Crystal	Symmetry	System	Method	Remark	Nuclear quadrupole coupling constant of ⁵⁵Mn [MHz]
wurtzite GaN	P63mc	Mn on Ga's site next to Sn on Ga's site, charge +1, spin 2, about C1 symmetry, nucleus: Mn with 4 N at 1.94 to 2.06 Å, part of the defect and with the most spin	PBEsol on HSE06 geometries	not checked against measurements	53.4